DFT results

formula; case; method; remark; result
gas-phase dissociation TaCl4(NHtBu) → TaCl3(NHtBu) + Cl; -; PBE0-D3(BJ)//ωB97X-D3(BJ); not checked against measurements; bond dissociation energy (BDE) at 0 K 3.73 eV
La,Ta-codoped polar orthorhombic HfO2 (Pca2₁) with 6.25% La and 6.25% Ta on the cation sites; biaxially strained (0%) (001) film, one Hf28La2Ta2O64 special quasi-random supercell, monodomain state, direction 1 the long axis and direction 3 the polar axis, with P measured from fluorite; DFT-LDA; not checked against measurements; "C11 398 GPa; C22 405 GPa; C33 381 GPa; C23 143 GPa; C13 131 GPa; C12 166 GPa"